DFT results

Formula, Case, Functional, Remark, Theoretical mean energy of the minority-spin W d level in the gap (above the valence band edge) [eV], Theoretical bottom of the minority-spin W d level in the gap (above the valence band edge) [eV], Theoretical top of the minority-spin W d level in the gap (above the valence band edge) [eV], Filling of the minority-spin W d level in the gap [%], Share on W of the minority-spin W d level in the gap [%]
"MgZnO₂:W (space group Pmc2₁) with W substituting 6.25% of Mg, [W_Mg] = 1.3×10²¹ cm⁻³", "ordered alloy, neutral dopant supercell, cell not relaxed after doping (undoped r2SCAN lattice), m site, no spin-orbit", TASK on r2SCAN geometries, "not checked against measurements; another form is close in energy, and other methods may prefer it", 3.17, 3.11, 3.23, 100, 27